Relaxed structures from a DFT study of interstitial H near the interface of Si3N4 on the polar faces of Al0.25Ga0.75N

They can include metastable forms and reference structures, such as a clean host or a free molecule. Learned potentials proposed many of the starting structures, and made any amorphous part.

A periodic cell (Al20Ga55H22N146Si50, charge -1), relaxed in r2SCAN:
293
Lattice="11.4786 0 0 -0.4415 11.4701 0 -0.3003 -0.2072 23.7841" pbc="T T T"
N 10.211 1.253 0.361
N 0.103 6.647 0.56
N 7.503 10.385 0.688
N 7.037 1.977 0.754
N 3.915 2.728 0.831
N 9.271 4.42 0.763
N 6.163 5.02 0.764
N 2.16 8.901 0.834
N 10.605 9.688 0.775
N 4.289 11.083 0.789
N 1.676 0.429 0.926
N 0.873 3.56 0.882
N 5.285 8.042 0.903
N 3.168 5.814 0.979
N 8.367 7.354 0.961
Ga 8.864 2.52 1.226
Al 9.217 10.947 1.166
Ga 6.605 0.125 1.294
Al 0.451 1.698 1.305
Ga 10.178 7.862 1.327
Ga 3.397 0.915 1.432
Ga 5.704 3.242 1.417
Ga 11.05 4.897 1.435
Al 4.839 6.277 1.437
Ga 1.847 7.055 1.379
Ga 7.059 8.687 1.441
Al 0.873 10.198 1.392
Ga 2.671 4.104 1.491
Ga 7.889 5.591 1.465
Ga 3.939 9.315 1.489
N 9.255 10.942 3.142
N 0.385 1.763 3.237
N 8.813 2.508 3.209
N 6.57 0.21 3.268
N 5.718 3.308 3.349
N 11.016 4.849 3.341
N 10.152 7.85 3.295
N 0.895 10.084 3.306
N 3.522 0.964 3.38
N 2.634 4.056 3.431
N 7.866 5.542 3.39
N 4.878 6.325 3.373
N 1.779 7.114 3.379
N 6.983 8.63 3.396
N 3.93 9.319 3.416
Ga 1.712 0.451 3.899
Ga 10.128 1.225 3.896
Ga 7.036 1.987 3.916
Ga 9.242 4.285 3.942
Al 3.092 5.838 3.925
Ga 8.362 7.361 3.941
Ga 10.571 9.664 3.893
Ga 7.493 10.434 3.906
Ga 3.947 2.748 3.998
Ga 0.85 3.515 3.965
Al 6.134 5.057 3.978
Ga 0.008 6.621 4.001
Al 5.267 8.084 3.988
Al 2.17 8.862 3.988
Ga 4.389 11.146 3.99
N 1.718 0.46 5.877
N 10.121 1.223 5.859
N 7.016 1.946 5.881
N 3.929 2.747 5.934
N 0.805 3.539 5.92
N 9.28 4.289 5.894
N 6.133 5.032 5.861
N 3.027 5.846 5.853
N -0.005 6.559 5.95
N 8.359 7.361 5.893
N 5.223 8.127 5.876
N 2.187 8.853 5.891
N 10.555 9.657 5.857
N 7.447 10.458 5.879
N 4.403 11.128 5.953
Al 6.575 0.203 6.518
Ga 3.481 0.955 6.549
Ga 0.405 1.733 6.546
Ga 8.789 2.49 6.503
Ga 5.702 3.251 6.536
Ga 2.599 4.05 6.523
Al 11.008 4.798 6.519
Ga 7.903 5.558 6.487
Ga 4.804 6.32 6.514
Al 1.746 7.096 6.493
Ga 10.132 7.877 6.52
Ga 7.005 8.646 6.486
Al 3.922 9.364 6.504
Ga 0.849 10.144 6.536
Ga 9.229 10.915 6.523
N 6.554 0.207 8.423
N 8.772 2.492 8.445
N 11.004 4.784 8.416
N 7.843 5.546 8.426
N 1.737 7.09 8.382
N 6.961 8.622 8.436
N 3.937 9.325 8.398
N 3.438 0.992 8.512
N 0.427 1.694 8.517
N 5.65 3.274 8.491
N 2.627 4 8.484
N 4.844 6.309 8.474
N 10.116 7.906 8.466
N 0.855 10.183 8.51
N 9.223 10.908 8.48
Ga 9.211 4.303 9.032
Ga -0.032 6.598 9.031
Ga 8.326 7.353 9.018
Al 5.237 8.086 9.024
Ga 10.099 1.225 9.11
Ga 6.997 1.986 9.097
Al 3.913 2.747 9.101
Ga 0.853 3.51 9.133
Al 6.122 5.025 9.053
Ga 3.033 5.811 9.094
Ga 2.166 8.852 9.108
Ga 7.441 10.4 9.087
Ga 4.326 11.126 9.064
Al 1.729 0.445 9.155
Ga 10.567 9.684 9.191
N 6.129 4.99 10.947
N 8.34 7.366 10.928
N 5.213 8.081 10.909
N 3.906 2.754 10.999
N 9.193 4.297 10.956
N 2.961 5.837 11.04
N -0.029 6.632 10.954
N 7.433 10.399 11.05
N 4.27 11.04 11.002
N 1.686 0.442 11.069
N 10.071 1.281 11.054
N 7.044 1.967 11.067
N 0.817 3.485 11.132
N 2.178 8.794 11.074
N 10.554 9.74 11.211
Ga 10.962 4.855 11.544
Ga 6.467 0.155 11.611
Al 0.358 1.69 11.65
Al 8.791 2.563 11.592
Ga 5.671 3.216 11.641
Ga 7.86 5.606 11.601
Ga 4.784 6.268 11.56
Ga 10.086 7.889 11.63
Ga 6.983 8.582 11.577
Al 3.927 9.257 11.605
Ga 3.469 0.954 11.709
Al 1.654 7.061 11.687
Ga 2.604 4.048 11.785
Ga 9.13 11.014 11.776
Ga 0.941 10.111 11.865
H 0.248 1.466 13.224
H 3.651 1.088 13.278
N 6.098 0.006 13.443
N 8.949 2.919 13.399
N 10.772 5.188 13.468
N 8.055 5.739 13.52
N 4.999 6.112 13.454
N 9.947 7.804 13.523
N 6.963 8.269 13.462
N 4.037 8.693 13.543
N 1.344 7.152 13.555
N 5.572 3.131 13.733
N 2.94 4.282 13.652
N 9.017 -0.024 13.817
N 1.542 9.834 13.789
H 6.542 3.392 13.949
H -0.034 4.524 13.891
H 4.23 9.625 13.949
Si 9.137 4.54 13.963
Si 8.356 7.389 14.051
Si 5.466 7.622 14.061
Si 4.542 4.658 14.211
Si -0.26 6.831 14.154
H 0.445 2.615 14.312
Si 2.349 8.347 14.302
H 9.322 10.951 14.374
Si 5.622 1.333 14.488
Si 6.956 11.157 14.518
Si 8.849 1.7 14.59
N 0.543 3.376 14.995
Si 2.157 3.902 15.121
Si 0.844 10.566 15.101
N 7.272 1.367 15.176
N 1.501 0.757 15.413
N 10.613 10.614 15.513
N 9.2 4.273 15.628
N 3.35 2.722 15.681
N 4.653 0.454 15.778
N 10.108 1.809 15.798
N 5.651 7.662 15.77
N 8.391 7.782 15.77
N 6.585 10.16 15.83
N 4.686 4.836 15.934
N 11.003 6.747 15.904
N 2.775 8.057 15.965
Si 3.007 1.168 16.148
Si 10.634 3.435 16.054
Si -0.118 0.746 16.181
N 1.921 5.274 16.23
H 8.985 5.028 16.267
Si 6.996 8.567 16.38
Si 4.315 7.938 16.735
N 1.186 9.911 16.704
Si 4.517 3.342 16.819
Si 9.681 7.452 16.849
Si 5.258 10.849 16.819
H 6.423 2.068 16.951
Si 3.416 5.402 17.047
Si 0.474 5.763 17.023
Si -0.457 10.084 17.124
Si 2.458 9.161 17.439
N 4.184 9.584 17.369
N -0.365 4.203 17.482
N 5.654 2.341 17.566
N 2.573 1.349 17.797
H 6.8 5.561 17.848
N 10.157 8.861 17.821
N -0.153 0.189 17.87
N 3.954 6.744 17.923
N 3.457 3.995 18.006
N 6.804 0.075 18.112
N 9.27 6.284 18.059
N 7.022 8.743 18.098
H 1.982 0.629 18.187
H 9.07 2.091 18.212
N 0.49 6.817 18.426
Si 2.721 2.729 18.811
N 9.84 2.153 18.877
Si 7.84 5.647 18.884
Si 7.296 10.319 18.913
Si 5.813 1.258 19.019
Si 10.197 3.85 18.966
N 2.035 8.907 19.171
Si 10.423 0.63 19.308
Si 10.492 6.494 19.274
N 8.528 4.191 19.504
Si 10.023 9.286 19.532
N 8.938 10.686 19.457
Si 4.143 6.333 19.666
Si 6.473 8.042 19.665
Si 1.494 7.351 19.77
N 4.95 -0.147 19.854
N 3.954 2.292 19.917
N 1.4 3.088 19.873
N -0.452 4.991 19.968
N 5.152 5.067 20.006
N 2.446 5.962 20.069
N 4.81 7.933 20.121
N 6.376 2.447 20.179
N 7.432 6.725 20.172
N 9.809 7.77 20.232
N 2.163 0.374 20.378
N 6.648 9.635 20.368
N -0.086 9.938 20.438
Si 1.666 10.113 20.436
Si 5.017 3.514 20.501
Si 1.213 4.737 20.482
Si 3.81 0.76 20.661
Si 7.785 3.15 20.731
Si 4.736 9.661 20.689
Si 1.204 1.671 20.939
N 11.071 1.036 21.019
H -0.451 10.704 21.014
H 7.917 0.927 21.341
Si 8.622 7.223 21.367
N 0.661 7.466 21.421
H 0.089 8.307 21.398
N 8.466 1.748 21.534
N 3.003 9.848 21.562
N 4.686 3.601 22.249
N 7.501 4.178 22.163
N 0.966 4.965 22.216
Si 7.066 9.749 22.241
H 7.94 10.933 22.167
N 4.114 0.92 22.346
Si 9.958 1.609 22.301
N 9.632 6.025 22.257
N 5.336 9.957 22.348
N 1.793 2.376 22.417
H 5.692 6.141 22.397
N 7.963 8.332 22.401
N 10.381 3.266 22.472
Si -0.093 6.294 22.508
Si 9.094 4.469 22.794
Si 5.906 4.733 22.757
Si 3.917 10.758 22.817
Si 3.55 2.44 22.878
Si 0.583 3.5 22.946
H 6.694 1.803 23.515
H 10.317 9.424 23.536
H 1.936 8.669 23.594
H 8.001 7.418 23.702
H 4.987 7.906 23.665

A periodic cell (Al20Ga55H22N146Si50, charge +1), relaxed in HSE06:
293
Lattice="11.4786 0 0 -0.4415 11.4701 0 -0.3003 -0.2072 23.7841" pbc="T T T"
N 10.198 1.208 0.436
N 0.05 6.626 0.533
N 7.506 10.413 0.565
N 6.985 1.988 0.746
N 9.18 4.402 0.686
N 3.829 2.713 0.846
N 0.761 3.528 0.843
N 6.095 5.018 0.766
N 2.122 8.894 0.836
N 10.581 9.671 0.794
N 4.265 11.075 0.792
N 1.639 0.415 0.937
N 8.328 7.348 0.925
N 5.243 8.042 0.885
N 3.11 5.806 0.954
Al 9.225 10.929 1.22
Ga 6.563 0.14 1.296
Ga 8.819 2.527 1.252
Ga 10.152 7.852 1.331
Al 0.424 1.678 1.356
Ga 5.624 3.239 1.432
Ga 10.967 4.886 1.401
Ga 1.794 7.048 1.377
Ga 7.018 8.675 1.407
Al 0.843 10.188 1.416
Ga 3.352 0.895 1.462
Ga 2.579 4.107 1.474
Ga 7.837 5.579 1.451
Al 4.769 6.279 1.452
Ga 3.893 9.308 1.498
N 9.21 10.928 3.149
N 6.55 0.199 3.246
N 8.776 2.506 3.207
N 0.356 1.754 3.261
N 5.674 3.304 3.347
N 10.965 4.843 3.307
N 10.112 7.84 3.284
N 6.953 8.637 3.347
N 0.863 10.078 3.32
N 3.493 0.957 3.392
N 2.58 4.055 3.411
N 7.826 5.543 3.365
N 4.834 6.323 3.366
N 1.737 7.109 3.367
N 3.899 9.317 3.412
Ga 1.685 0.441 3.929
Ga 10.094 1.221 3.909
Ga 6.998 1.985 3.922
Ga 9.203 4.289 3.948
Al 3.046 5.833 3.931
Ga 8.325 7.358 3.941
Ga 10.543 9.648 3.907
Ga 7.458 10.427 3.929
Ga 3.898 2.751 4.004
Ga 0.803 3.519 3.972
Al 6.095 5.056 3.978
Ga -0.03 6.608 3.997
Al 5.234 8.083 3.983
Al 2.139 8.852 3.998
Ga 4.361 11.139 4
N 3.003 5.843 5.85
N 1.696 0.459 5.89
N 10.094 1.222 5.86
N 6.989 1.945 5.875
N 3.9 2.749 5.932
N 0.777 3.541 5.918
N 9.252 4.291 5.889
N 6.109 5.034 5.854
N -0.031 6.557 5.94
N 8.331 7.364 5.882
N 5.206 8.128 5.865
N 2.167 8.851 5.894
N 10.532 9.655 5.858
N 7.422 10.455 5.879
N 4.384 11.129 5.951
Al 6.553 0.204 6.528
Ga 8.765 2.491 6.507
Ga 5.673 3.254 6.538
Ga 2.572 4.052 6.531
Al 10.984 4.799 6.526
Ga 7.876 5.561 6.49
Ga 4.78 6.323 6.514
Al 1.724 7.093 6.497
Ga 10.108 7.875 6.522
Ga 6.98 8.644 6.497
Al 3.904 9.362 6.508
Ga 0.83 10.142 6.546
Ga 9.208 10.914 6.532
Ga 3.461 0.957 6.56
Ga 0.383 1.734 6.554
N 6.542 0.213 8.426
N 8.758 2.498 8.445
N 10.992 4.789 8.418
N 7.83 5.554 8.425
N 1.728 7.092 8.384
N 6.949 8.627 8.438
N 3.928 9.328 8.401
N 3.429 0.995 8.519
N 0.415 1.698 8.52
N 5.638 3.28 8.489
N 2.614 4.006 8.485
N 4.831 6.315 8.471
N 10.104 7.91 8.464
N 0.845 10.186 8.515
N 9.211 10.913 8.482
Ga 9.199 4.308 9.032
Ga -0.04 6.603 9.03
Ga 8.315 7.359 9.02
Al 5.227 8.089 9.031
Ga 10.088 1.232 9.11
Ga 6.984 1.993 9.098
Al 3.901 2.754 9.107
Ga 0.844 3.514 9.135
Al 6.11 5.033 9.055
Ga 3.026 5.814 9.099
Ga 2.159 8.856 9.11
Ga 7.429 10.406 9.09
Ga 4.316 11.129 9.069
Al 1.718 0.45 9.163
Ga 10.558 9.69 9.19
N 8.342 7.38 10.928
N 5.215 8.084 10.92
N 3.905 2.763 11.006
N 9.194 4.312 10.956
N 6.129 5 10.95
N 2.968 5.842 11.046
N -0.02 6.643 10.954
N 4.271 11.044 11.009
N 1.687 0.449 11.084
N 10.068 1.294 11.053
N 7.04 1.977 11.066
N 0.821 3.497 11.131
N 2.181 8.805 11.079
N 7.431 10.409 11.052
N 10.556 9.752 11.21
Ga 10.968 4.866 11.534
Ga 6.468 0.164 11.611
Al 0.356 1.706 11.648
Al 8.787 2.578 11.586
Ga 5.67 3.226 11.636
Ga 7.861 5.621 11.594
Ga 4.786 6.272 11.574
Ga 10.095 7.899 11.617
Ga 6.984 8.593 11.577
Al 3.929 9.261 11.61
Ga 3.474 0.963 11.709
Al 1.668 7.071 11.684
Ga 2.608 4.057 11.792
Ga 9.131 11.025 11.76
Ga 0.944 10.116 11.866
H 0.241 1.507 13.229
H 3.691 1.109 13.29
N 6.105 0.024 13.448
N 8.942 2.946 13.393
N 10.796 5.202 13.464
N 8.078 5.773 13.51
N 5.017 6.108 13.474
N 9.983 7.818 13.514
N 6.978 8.285 13.468
N 1.386 7.156 13.56
N 4.057 8.687 13.568
N 5.578 3.136 13.745
N 2.957 4.28 13.672
N 9.021 0.003 13.821
N 1.573 9.83 13.821
H -0.016 4.539 13.883
Si 9.152 4.567 13.939
H 6.55 3.392 13.952
Si 8.387 7.417 14.032
H 4.259 9.622 13.955
Si -0.222 6.844 14.129
Si 5.492 7.62 14.067
Si 4.558 4.653 14.229
H 0.458 2.657 14.316
Si 2.382 8.345 14.324
H 9.323 10.983 14.368
Si 5.629 1.355 14.479
Si 6.962 11.186 14.518
Si 8.846 1.726 14.578
N 0.563 3.393 15.023
Si 2.181 3.911 15.14
Si 0.899 10.601 15.117
N 7.274 1.389 15.179
N 1.536 0.803 15.393
N 10.673 10.655 15.539
N 9.208 4.319 15.607
N 3.376 2.749 15.727
N 8.453 7.862 15.748
N 4.674 0.484 15.797
N 10.108 1.843 15.778
N 5.694 7.669 15.783
N 6.596 10.188 15.833
N -0.394 6.798 15.887
Si 10.623 3.465 16.033
N 4.707 4.839 15.964
N 2.809 8.05 16.02
Si -0.088 0.812 16.134
Si 3.035 1.185 16.153
H 9.041 5.11 16.211
N 1.945 5.257 16.277
Si 7.033 8.601 16.357
Si 9.797 7.588 16.774
Si 4.372 7.938 16.768
N 1.272 10.015 16.756
Si 5.274 10.871 16.812
Si 4.544 3.349 16.859
H 6.426 2.06 16.974
Si 0.486 5.761 17.022
Si 3.443 5.399 17.071
Si -0.375 10.198 17.157
N 4.234 9.585 17.4
N 11.064 4.222 17.48
Si 2.504 9.167 17.451
N 5.694 2.367 17.621
H 6.805 6.048 17.708
N 2.599 1.358 17.8
N 10.271 8.936 17.82
N -0.144 0.315 17.864
N 9.396 6.444 17.978
N 4.054 6.707 17.97
N 6.831 0.109 18.101
N 3.51 4.013 18.082
N 7.068 8.774 18.088
H 2.034 0.625 18.199
H 8.799 2.142 18.449
N 0.589 6.761 18.459
Si 7.92 5.997 18.666
Si 2.694 2.732 18.805
Si 10.062 3.909 18.914
Si 7.309 10.345 18.87
Si 5.884 1.274 19.043
N 9.653 2.219 18.997
N 8.354 4.429 19.209
N 2.093 8.858 19.188
Si 10.384 0.702 19.259
Si 10.56 6.533 19.261
N 8.957 10.713 19.427
Si 10.081 9.313 19.515
Si 4.272 6.28 19.684
Si 6.504 8.134 19.672
N 1.331 3.047 19.84
Si 1.604 7.279 19.789
N 4.987 -0.083 19.871
N 10.936 4.987 19.949
N 3.847 2.272 19.981
N 5.43 4.883 20.055
N 2.56 5.869 20.131
N 7.482 6.822 20.139
N 9.863 7.795 20.214
N 4.881 7.902 20.174
N 6.426 2.454 20.286
Si 7.11 4.053 20.305
N 6.648 9.728 20.347
N 2.129 0.332 20.361
Si 1.69 10.07 20.421
Si 1.141 4.678 20.464
N -0.05 9.907 20.454
Si 4.909 3.348 20.637
Si 3.764 0.715 20.675
Si 4.806 9.725 20.696
Si 1.145 1.624 20.906
H 8.731 -0.062 20.992
N 11.001 0.973 21.012
H -0.394 10.721 20.973
Si 8.669 7.32 21.351
N 0.688 7.372 21.4
H 0.141 8.231 21.353
N 3.067 9.882 21.53
H 7.628 0.893 21.698
N 8.44 0.303 21.919
N 7.357 4.299 22.059
N 0.809 4.849 22.185
N 9.564 6.004 22.219
N 4.53 3.616 22.296
N 8.113 8.555 22.335
N 4.054 0.928 22.361
Si 9.9 1.34 22.403
N 1.677 2.308 22.406
N 10.144 3.079 22.398
H 5.47 6.144 22.396
N 5.379 10.057 22.355
Si -0.153 6.242 22.492
Si 7.098 9.889 22.46
Si 8.971 4.418 22.699
Si 5.766 4.757 22.791
Si 3.913 10.781 22.83
Si 3.412 2.407 22.909
Si 0.408 3.384 22.907
H 6.581 1.832 23.516
H 4.911 7.877 23.649
H 1.888 8.667 23.6
H 10.279 9.413 23.558
H 8.009 7.327 23.692

A periodic cell (Al20Ga55H22N146Si50, charge +1), relaxed in HSE06:
293
Lattice="11.4786 0 0 -0.4415 11.4701 0 -0.3003 -0.2072 23.7841" pbc="T T T"
H 7.271 10.299 0.009
N 10.186 1.19 0.454
N 0.039 6.63 0.532
N 9.171 4.405 0.673
N 6.973 1.984 0.785
N 3.824 2.714 0.828
N 0.743 3.519 0.828
N 6.087 5.029 0.757
N 2.119 8.897 0.836
N 10.559 9.678 0.82
N 4.3 11.075 0.764
N 1.633 0.41 0.937
N 3.098 5.804 0.95
N 8.304 7.37 0.912
N 5.241 8.045 0.906
N 7.463 10.422 0.991
Ga 8.822 2.511 1.245
Al 0.409 1.672 1.345
Ga 10.141 7.855 1.333
Al 9.251 10.956 1.318
Ga 6.503 0.201 1.446
Ga 3.35 0.89 1.436
Ga 5.617 3.251 1.425
Ga 10.959 4.881 1.391
Ga 7.834 5.577 1.442
Ga 1.785 7.049 1.373
Al 0.835 10.185 1.417
Ga 2.562 4.1 1.456
Al 4.754 6.278 1.451
Ga 6.986 8.621 1.541
Ga 3.889 9.32 1.493
N 8.77 2.505 3.215
N 9.22 10.933 3.227
N 0.349 1.753 3.258
N 5.666 3.312 3.344
N 10.959 4.842 3.3
N 10.099 7.838 3.289
N 0.858 10.075 3.322
N 6.524 0.218 3.356
N 3.488 0.954 3.375
N 2.572 4.052 3.398
N 7.821 5.545 3.36
N 4.823 6.326 3.367
N 1.73 7.11 3.365
N 6.944 8.614 3.444
N 3.895 9.322 3.414
Ga 1.678 0.442 3.92
Ga 10.094 1.234 3.936
Ga 9.198 4.287 3.945
Al 3.036 5.828 3.924
Ga 10.545 9.642 3.932
Ga 6.994 2.011 3.957
Ga 3.89 2.75 3.994
Ga 0.798 3.517 3.964
Al 6.087 5.06 3.977
Ga -0.037 6.605 3.993
Ga 8.329 7.342 3.98
Al 5.212 8.077 4.015
Al 2.133 8.851 3.998
Ga 7.453 10.43 3.974
Ga 4.332 11.141 4.039
N 2.996 5.84 5.845
N 1.691 0.459 5.886
N 10.091 1.227 5.881
N 6.985 1.956 5.901
N 3.894 2.748 5.925
N 0.772 3.54 5.912
N 9.248 4.292 5.887
N 6.103 5.037 5.854
N -0.035 6.555 5.937
N 8.331 7.357 5.909
N 5.189 8.126 5.889
N 2.161 8.85 5.894
N 10.531 9.649 5.877
N 7.417 10.455 5.915
N 4.367 11.128 5.979
Al 6.544 0.208 6.541
Ga 8.763 2.496 6.52
Ga 5.663 3.259 6.543
Ga 2.565 4.05 6.525
Al 10.98 4.798 6.522
Ga 7.871 5.554 6.498
Ga 4.77 6.317 6.519
Al 1.719 7.091 6.493
Ga 10.11 7.871 6.536
Ga 6.972 8.64 6.508
Al 3.891 9.36 6.526
Ga 9.208 10.914 6.544
Ga 3.449 0.962 6.568
Ga 0.381 1.735 6.557
Ga 0.828 10.143 6.55
N 6.535 0.213 8.436
N 10.989 4.786 8.414
N 7.826 5.549 8.429
N 1.725 7.092 8.379
N 6.944 8.624 8.447
N 3.921 9.326 8.411
N 3.422 0.998 8.523
N 0.414 1.697 8.522
N 8.756 2.499 8.453
N 5.63 3.281 8.491
N 2.609 4.004 8.479
N 4.826 6.312 8.472
N 10.104 7.907 8.472
N 0.844 10.188 8.517
N 9.209 10.912 8.49
Ga 9.198 4.308 9.032
Ga -0.04 6.599 9.027
Ga 8.312 7.356 9.018
Al 5.221 8.087 9.031
Ga 10.087 1.232 9.112
Ga 6.98 1.996 9.097
Al 3.895 2.755 9.107
Ga 0.841 3.513 9.132
Al 6.106 5.031 9.054
Ga 3.02 5.812 9.093
Ga 2.152 8.853 9.111
Ga 7.426 10.405 9.089
Ga 4.308 11.13 9.069
Al 1.715 0.45 9.168
Ga 10.557 9.69 9.192
N 6.127 4.997 10.945
N -0.019 6.638 10.948
N 8.341 7.377 10.924
N 5.211 8.082 10.916
N 3.902 2.762 11.003
N 9.195 4.31 10.952
N 2.964 5.839 11.037
N 7.43 10.408 11.049
N 4.265 11.044 11.006
N 1.685 0.449 11.088
N 10.068 1.293 11.051
N 7.038 1.978 11.063
N 0.819 3.494 11.125
N 2.177 8.803 11.075
N 10.556 9.751 11.208
Ga 10.967 4.863 11.528
Ga 6.464 0.165 11.595
Al 0.353 1.706 11.648
Al 8.786 2.577 11.579
Ga 5.668 3.226 11.63
Ga 7.86 5.617 11.584
Ga 4.782 6.269 11.559
Ga 10.097 7.896 11.604
Ga 6.983 8.592 11.566
Al 3.925 9.261 11.602
Ga 3.473 0.963 11.707
Al 1.668 7.069 11.676
Ga 2.604 4.055 11.783
Ga 9.131 11.024 11.756
Ga 0.942 10.114 11.864
H 0.237 1.509 13.227
H 3.705 1.118 13.289
N 6.1 0.026 13.428
N 8.945 2.945 13.384
N 10.797 5.197 13.454
N 8.077 5.765 13.497
N 5.011 6.101 13.455
N 1.389 7.154 13.549
N 9.988 7.81 13.496
N 6.977 8.274 13.453
N 4.056 8.685 13.555
N 5.574 3.138 13.734
N 2.951 4.278 13.66
N 9.024 0.005 13.808
N 1.575 9.831 13.812
H 6.545 3.395 13.945
H -0.016 4.533 13.876
Si 9.153 4.564 13.93
H 4.261 9.618 13.944
Si 8.393 7.407 14.007
Si 5.487 7.611 14.041
Si -0.217 6.838 14.114
Si 4.552 4.652 14.215
H 0.454 2.654 14.308
Si 2.381 8.345 14.312
H 9.322 10.983 14.359
Si 5.619 1.357 14.456
Si 6.96 11.195 14.489
Si 8.846 1.727 14.568
N 0.559 3.391 15.015
Si 2.178 3.908 15.127
Si 0.905 10.609 15.105
N 7.268 1.39 15.156
N 1.537 0.811 15.378
N 10.68 10.66 15.525
N 9.206 4.318 15.598
N 3.376 2.751 15.714
N 8.462 7.853 15.715
N 4.667 0.484 15.773
N 10.104 1.842 15.77
N 5.687 7.657 15.754
N 6.591 10.182 15.789
N 4.704 4.844 15.948
N -0.388 6.789 15.869
Si 10.62 3.464 16.026
N 2.808 8.049 16.007
Si -0.087 0.816 16.127
Si 3.032 1.189 16.143
H 9.041 5.111 16.202
N 1.946 5.256 16.259
Si 7.034 8.591 16.287
Si 9.805 7.584 16.746
Si 4.373 7.937 16.745
N 1.286 10.028 16.745
Si 4.539 3.356 16.842
Si 5.269 10.87 16.77
H 6.42 2.068 16.93
Si 0.491 5.755 17.006
Si 3.441 5.403 17.054
Si -0.363 10.205 17.142
Si 2.51 9.168 17.44
N 4.243 9.583 17.378
N 11.065 4.22 17.471
N 5.698 2.377 17.588
H 6.804 6.065 17.717
N 2.599 1.364 17.791
N 10.304 8.919 17.784
N -0.136 0.322 17.854
N 6.843 0.127 18.029
N 9.401 6.441 17.95
N 4.055 6.71 17.953
N 7.081 8.773 18.006
N 3.507 4.02 18.067
H 2.022 0.636 18.182
H 8.79 2.144 18.431
N 0.605 6.75 18.445
Si 7.933 6.009 18.661
Si 7.37 10.367 18.72
Si 2.683 2.742 18.792
Si 10.063 3.901 18.905
Si 5.904 1.284 18.998
N 9.645 2.216 18.978
N 8.356 4.442 19.207
Si 10.569 6.524 19.231
N 2.111 8.854 19.183
Si 10.37 0.693 19.26
N 8.979 10.683 19.336
Si 10.11 9.309 19.477
Si 6.503 8.137 19.567
Si 4.272 6.286 19.666
N 4.986 -0.059 19.814
N 1.314 3.045 19.825
Si 1.605 7.275 19.784
N 10.931 4.987 19.938
N 3.824 2.301 19.98
N 5.432 4.904 20.041
N 2.567 5.872 20.131
N 7.498 6.877 20.116
N 4.897 7.933 20.122
N 6.414 2.47 20.247
N 9.899 7.79 20.174
N 6.641 9.769 20.169
Si 7.107 4.059 20.291
N 2.146 0.329 20.365
N -0.027 9.904 20.431
Si 1.715 10.072 20.415
Si 1.13 4.672 20.462
Si 4.902 3.367 20.618
Si 4.782 9.742 20.643
Si 3.778 0.739 20.652
Si 1.135 1.613 20.893
N 10.996 0.958 20.985
H -0.385 10.713 20.951
Si 8.693 7.402 21.323
H 0.149 8.231 21.349
N 0.696 7.372 21.402
H 7.654 0.941 21.532
N 3.136 9.893 21.516
Si 7.254 10.109 21.767
N 8.357 0.326 21.959
N 7.344 4.312 22.043
N 0.774 4.835 22.18
N 9.54 6.044 22.218
N 8.206 8.774 22.188
N 4.086 0.948 22.336
Si 9.808 1.272 22.346
N 4.521 3.636 22.279
N 5.526 10.15 22.254
N 1.669 2.303 22.392
N 10.102 3.044 22.379
H 5.466 6.16 22.393
Si -0.167 6.246 22.487
Si 8.96 4.42 22.68
Si 5.758 4.768 22.78
Si 4.039 10.818 22.791
Si 3.409 2.415 22.887
Si 0.369 3.357 22.887
H 6.595 1.737 23.552
H 1.886 8.674 23.6
H 10.21 9.451 23.582
H 7.953 7.326 23.687
H 4.968 7.89 23.671
